1. c-elemental silicon, Be interstitial (Be_i), charge-state-specific ground-state geometry: DFT-r2SCAN defect relaxation volume in charge state +2 at E_F = E_VBM 4.0 Å3, relaxation volume for q = +2, E_F at the CBM -1.7 Å3, rate of change of the formation energy with equibiaxial tensile strain in (001), charge +2, Fermi level at the top of the valence band -31 meV/%, linear coefficient of E_f(ε) for uniaxial stress in the [110] direction, ε > 0 in tension, charge state +2, ε_F at the VBM -14 meV/%
2. wurtzite gallium mononitride, Cr substituting for Ga (CrGa), charge-state-specific ground-state geometry: HSEsol (remark: not checked against measurements) Ω_rel at q = 0 1.1 Å3, formation energy sensitivity to equibiaxial tensile strain in the (001) plane for the defect with charge 0, ∂E_form/∂ε -61 meV/%, minimum ∂E_form/∂ε over orientations, uniaxial tension along [100] with lateral relaxation, charge state 0 -54 meV/%, strain derivative of the defect formation energy for uniaxial stress along [100] (tensile strain positive), charge state 0, maximum over defect orientations -4 meV/%
3. A-type lanthanum sesquioxide, N interstitial (N_i), at the lowest point of the migration energy curve: DFT-r2SCAN (remark: not checked against measurements) defect relaxation volume in charge state +3 at E_F = E_VBM 18.4 Å3, relaxation volume for q = +3, E_F at the CBM 19.3 Å3
4. beta-trisilicon tetranitride, defect pair of Si on the N site and a H interstitial (Si_N–H_i), charge-state-specific ground-state geometry: DD-r2SCAN (remark: the pair may not be bound; not checked against measurements) defect relaxation volume in charge state -2 at E_F = E_VBM 12.4 Å3, relaxation volume for q = -2, E_F at the CBM 7.9 Å3, rate of change of the formation energy with equibiaxial tensile strain in (001), charge -2, Fermi level at the top of the valence band -203 meV/%, strain sensitivity of the defect formation energy under [100] uniaxial tensile stress, signed minimum over orientations (q = -2, Fermi level at VBM) -234 meV/%, maximum strain derivative of the defect formation energy over orientations, uniaxial tension along [100], charge state -2, Fermi level at the VBM 162 meV/%
5. W (Im-3m), Ti on W's site next to a vacancy of W, in the lowest form on its migration path: RPBE (remark: a rival form or path lies close; the same calculation in PBEsol missed its lab check) relaxation volume ΔV_rel -5.6 Å3
6. wurtzite zinc monoxide, defect pair of N substituting for O and a vacant O site (NO–VO), charge-state-specific ground-state geometry: DD-r2SCAN (remark: not checked against measurements) defect relaxation volume in charge state +1 at E_F = E_VBM 12.1 Å3, relaxation volume for q = +1, E_F at the CBM 14.6 Å3, rate of change of the formation energy with equibiaxial tensile strain in (001), charge +1, Fermi level at the top of the valence band -157 meV/%, strain sensitivity of the defect formation energy under [100] uniaxial tensile stress, signed minimum over orientations (q = +1, Fermi level at VBM) -46 meV/%, maximum strain derivative of the defect formation energy over orientations, uniaxial tension along [100], charge state +1, Fermi level at the VBM -36 meV/%
7. scandium trialuminide (No. 221), migration of the N interstitial, at the highest-energy saddle point for 3D diffusion, N coordinated by 2 Al and 2 Sc: DFT-r2SCAN (remark: rough, from a coarse k-mesh) relaxation volume ΔV_rel 11.5 Å3
8. zinc-blende SiGe (F-43m), B on Si's site next to a vacancy of Si, an ordered alloy, in its lowest form at each charge: DFT-HSE06 (remark: not checked against measurements) Ω_rel at q = 0 -24.4 Å3, lowest (most negative or least positive) strain derivative of the formation energy among defect orientations, (001) biaxial tension, q = 0 149 meV/%, largest (most positive or least negative) strain derivative of the formation energy among defect orientations, (001) biaxial tension, q = 0 203 meV/%, minimum ∂E_form/∂ε over orientations, uniaxial tension along [110] with lateral relaxation, charge state 0 39 meV/%, strain derivative of the defect formation energy for uniaxial stress along [110] (tensile strain positive), charge state 0, maximum over defect orientations 156 meV/%
9. monoclinic zirconium(IV) oxide (No. 14), Ta substituting for Zr (TaZr), charge-state-specific ground-state geometry: DD-r2SCAN (remark: not checked against measurements) defect relaxation volume in charge state +1 at E_F = E_VBM -5.1 Å3, relaxation volume for q = +1, E_F at the CBM -4.8 Å3, rate of change of the formation energy with equibiaxial tensile strain in (001), charge +1, Fermi level at the top of the valence band 111 meV/%, linear coefficient of E_f(ε) for uniaxial stress in the [100] direction, ε > 0 in tension, charge state +1, ε_F at the VBM 65 meV/%
10. 4H-SiC (P63mc), interstitial Zn, in the lowest form on its migration path: DFT-PBEsol (remark: not checked against measurements) defect relaxation volume in charge state +2 at E_F = E_VBM 12.4 Å3, relaxation volume for q = +2, E_F at the CBM 12.8 Å3
11. face-centered cubic iridium, F interstitial (F_i), at the lowest point of the migration energy curve: DFT-PBEsol (remark: this method missed its lab check) relaxation volume ΔV_rel 13.8 Å3
12. zirconium disilicide (No. 63), Si on the Zr site (SiZr): DFT-r2SCAN ΔV_rel, 96-site supercell 1.6 Å3, Bader charge of the Si antisite atom 0.05 e
13. ferroelectric orthorhombic hafnium(IV) oxide, F interstitial (F_i), at the lowest point of the migration energy curve: DFT-r2SCAN (remark: not checked against measurements) defect relaxation volume in charge state -1 at E_F = E_VBM 6.4 Å3, relaxation volume for q = -1, E_F at the CBM 4.6 Å3
14. Ag (Fm-3m), interstitial F, in the lowest form on its migration path: RPBE (remark: a doubtful electronic state; the same calculation in PBEsol missed its lab check) relaxation volume ΔV_rel 21.6 Å3
15. α-quartz SiO2 (P3221), C on O's site, in its lowest form at each charge: DFT-HSE06 (remark: not checked against measurements) Ω_rel at q = 0 12.8 Å3
16. wurtzite AlN (P63mc), interstitial O, in its lowest form at each charge: DFT-HSE06 (remark: the same atoms are lower as another defect; not checked against measurements) defect relaxation volume in charge state +1 at E_F = E_VBM 10.6 Å3, relaxation volume for q = +1, E_F at the CBM 17.6 Å3, rate of change of the formation energy with equibiaxial tensile strain in (001), charge +1, Fermi level at the top of the valence band -130 meV/%, strain sensitivity of the defect formation energy under [100] uniaxial tensile stress, signed minimum over orientations (q = +1, Fermi level at VBM) -70 meV/%, maximum strain derivative of the defect formation energy over orientations, uniaxial tension along [100], charge state +1, Fermi level at the VBM 0 meV/%